Simulation summary

PET-OMat-S (machine-learned potential) gives BaPtZn in P63/mmc (+1% uniaxial strain along [11-20]) a strain energy Es of 0.305 meV/atom and an applied uniaxial stress (σ > 0 for tension) of 0.369 GPa. DFT-r2SCAN gives Al₃AsP₂ in Imm2 ((100) plane strained biaxially by +1.5%, remaining dimensions unchanged) a strain energy Es of 6.057 meV/atom and a ⟨σ∥⟩ (tension positive) of 2.967 GPa. rVV10 predicts that BiSbTe₅ in Cm (uniaxial [010] strain of -3%, laterally clamped) has a strain energy Es of 6.503 meV/atom and an applied uniaxial stress (σ > 0 for tension) of -1.925 GPa. MEAM (force field) predicts that MoPt₂ in Immm ((100) in-plane biaxial strain of -1.6%) has a strain energy Es of 11.79 meV/atom and a ⟨σ∥⟩ (tension positive) of -8.540 GPa.